Calculated properties

r²SCAN run on ScHfGe in P4/nmm finished: 3d-projected local density of states at the Fermi level per eV per scandium atom = 0.60, 5d-projected local density of states at the Fermi level per eV per hafnium atom = 0.78, 4s-projected local density of states at the Fermi level per eV per germanium atom = 0.007, 4p-projected local density of states at the Fermi level per eV per germanium atom = 0.14
r²SCAN run on Sr2Rh3IrGa4 in P-4m2 finished: 4d-projected local density of states at the Fermi level per eV per strontium atom = 0.23, 4d-projected local density of states at the Fermi level per eV per rhodium atom = 0.38, 5d-projected local density of states at the Fermi level per eV per iridium atom = 0.29, 4s-projected local density of states at the Fermi level per eV per gallium atom = 0.056, 4p-projected local density of states at the Fermi level per eV per gallium atom = 0.35
r²SCAN run on CaPdZn2 in Cmcm finished: 3d-projected local density of states at the Fermi level per eV per calcium atom = 0.52, 4d-projected local density of states at the Fermi level per eV per palladium atom = 0.14, 3d-projected local density of states at the Fermi level per eV per zinc atom = 0.006
r²SCAN run on Ti6RhZn5 in Immm finished: 3d-projected local density of states at the Fermi level per eV per titanium atom = 0.84, 4d-projected local density of states at the Fermi level per eV per rhodium atom = 0.65, 3d-projected local density of states at the Fermi level per eV per zinc atom = 0.010
r²SCAN run on Ca2In5Bi in Pbam finished: 3d-projected local density of states at the Fermi level per eV per calcium atom = 0.35, 5s-projected local density of states at the Fermi level per eV per indium atom = 0.10, 5p-projected local density of states at the Fermi level per eV per indium atom = 0.36, 6s-projected local density of states at the Fermi level per eV per bismuth atom = 0.047, 6p-projected local density of states at the Fermi level per eV per bismuth atom = 0.30
r²SCAN run on RbCaFe4As4 in P4/mmm finished: 3d-projected local density of states at the Fermi level per eV per calcium atom = 0.11, 3d-projected local density of states at the Fermi level per eV per iron atom = 1.13, 4s-projected local density of states at the Fermi level per eV per arsenic atom = 0.013, 4p-projected local density of states at the Fermi level per eV per arsenic atom = 0.10
r²SCAN run on NiPd4Zn in P4/mmm finished: 3d-projected local density of states at the Fermi level per eV per nickel atom = 1.07, 4d-projected local density of states at the Fermi level per eV per palladium atom = 0.39, 3d-projected local density of states at the Fermi level per eV per zinc atom = 0.007
r²SCAN run on Heusler Ni2HfAl in Fm-3m finished: 3d-projected local density of states at the Fermi level per eV per nickel atom = 0.70, 5d-projected local density of states at the Fermi level per eV per hafnium atom = 0.72, 3p-projected local density of states at the Fermi level per eV per aluminum atom = 0.36
r²SCAN run on Ba2CoPdN in P4/mmm finished: 5d-projected local density of states at the Fermi level per eV per barium atom = 0.28, 3d-projected local density of states at the Fermi level per eV per cobalt atom = 0.39, 4d-projected local density of states at the Fermi level per eV per palladium atom = 0.26, 2p-projected local density of states at the Fermi level per eV per nitrogen atom = 0.004
r²SCAN run on Sc6O2N in R-3 finished: 3d-projected local density of states at the Fermi level per eV per scandium atom = 0.58, 2p-projected local density of states at the Fermi level per eV per oxygen atom = 0.033, 2p-projected local density of states at the Fermi level per eV per nitrogen atom = 0.028
r²SCAN run on CaRuP in P4/nmm finished: 3d-projected local density of states at the Fermi level per eV per calcium atom = 0.75, 4d-projected local density of states at the Fermi level per eV per ruthenium atom = 0.60, 3p-projected local density of states at the Fermi level per eV per phosphorus atom = 0.23
r2SCAN+rVV10 run on Y6BTe5 in C2/m finished: 4d-projected local density of states at the Fermi level per eV per yttrium atom = 0.85, 2p-projected local density of states at the Fermi level per eV per boron atom = 0.080, 5s-projected local density of states at the Fermi level per eV per tellurium atom = 0.005, 5p-projected local density of states at the Fermi level per eV per tellurium atom = 0.069
r²SCAN run on Ta2Mo9 in C2/m finished: 5d-projected local density of states at the Fermi level per eV per tantalum atom = 0.33, 4d-projected local density of states at the Fermi level per eV per molybdenum atom = 0.41
r²SCAN run on SrRh3P3 in C2/m finished: 4d-projected local density of states at the Fermi level per eV per strontium atom = 0.32, 4d-projected local density of states at the Fermi level per eV per rhodium atom = 0.38, 3p-projected local density of states at the Fermi level per eV per phosphorus atom = 0.28
r²SCAN run on ScMgNiZn in F-43m finished: 3d-projected local density of states at the Fermi level per eV per scandium atom = 0.99, 3d-projected local density of states at the Fermi level per eV per nickel atom = 0.54, 3d-projected local density of states at the Fermi level per eV per zinc atom = 0.013
r2SCAN+rVV10 run on La6Sb3AsP2 in C2/m finished: 3p-projected local density of states at the Fermi level per eV per phosphorus atom = 0.034
r2SCAN+rVV10 run on Cu2HgSnTeSe3 in Cm finished: 3d-projected local density of states at the Fermi level per eV per copper atom = 0.023, 5d-projected local density of states at the Fermi level per eV per mercury atom = 0.002, 5s-projected local density of states at the Fermi level per eV per tin atom = 0.002, 5p-projected local density of states at the Fermi level per eV per tin atom = 0.002, 5s-projected local density of states at the Fermi level per eV per tellurium atom = 0.00, 5p-projected local density of states at the Fermi level per eV per tellurium atom = 0.025
r²SCAN run on Hf4AlAsN2 in P-6m2 finished: 5d-projected local density of states at the Fermi level per eV per hafnium atom = 0.45, 3p-projected local density of states at the Fermi level per eV per aluminum atom = 0.23, 4s-projected local density of states at the Fermi level per eV per arsenic atom = 0.013, 4p-projected local density of states at the Fermi level per eV per arsenic atom = 0.071, 2p-projected local density of states at the Fermi level per eV per nitrogen atom = 0.059
r²SCAN run on Mg2Ru5AlB2 in P4/mbm finished: 4d-projected local density of states at the Fermi level per eV per ruthenium atom = 1.19, 3p-projected local density of states at the Fermi level per eV per aluminum atom = 0.24, 2p-projected local density of states at the Fermi level per eV per boron atom = 0.16
r²SCAN run on Rh2Pd2Pt in Cmcm finished: 4d-projected local density of states at the Fermi level per eV per rhodium atom = 1.76, 4d-projected local density of states at the Fermi level per eV per palladium atom = 1.26, 5d-projected local density of states at the Fermi level per eV per platinum atom = 1.11
r²SCAN run on ScCo in Pm-3m finished: 3d-projected local density of states at the Fermi level per eV per scandium atom = 0.23, 3d-projected local density of states at the Fermi level per eV per cobalt atom = 0.12
r²SCAN run on Sc3CuAl3 in Imm2 finished: 3d-projected local density of states at the Fermi level per eV per scandium atom = 1.03, 3d-projected local density of states at the Fermi level per eV per copper atom = 0.13, 3p-projected local density of states at the Fermi level per eV per aluminum atom = 0.29
r²SCAN run on Pt9ZnIn2 in P4/mmm finished: 5d-projected local density of states at the Fermi level per eV per platinum atom = 0.84, 3d-projected local density of states at the Fermi level per eV per zinc atom = 0.014, 5s-projected local density of states at the Fermi level per eV per indium atom = 0.17, 5p-projected local density of states at the Fermi level per eV per indium atom = 0.11
r²SCAN run on MgZr3Tc2 in P4/mmm finished: 4d-projected local density of states at the Fermi level per eV per zirconium atom = 0.69, 4d-projected local density of states at the Fermi level per eV per technetium atom = 0.34